Simulation summary

compound, case, theory, remark, C_Q (e²qQ/h) of ¹¹⁵In [MHz]
low-density non-crystalline InGaZnO₄ (mass density 5.24 g/cm³), "In atom (bonded to 5 O; 3.73 Å from the defect) at an O vacancy holding one H (charge +1; as H on metal; the missing O was bonded to 2 Ga and 1 Zn; nearest metals Ga at 1.7 Å, Ga at 1.8 Å, Zn at 3.4 Å, Ga at 3.9 Å and In at 3.9 Å)", LAK on r2SCAN geometries, "such values missed their lab check, which had only other elements; a learned potential made the glass", 124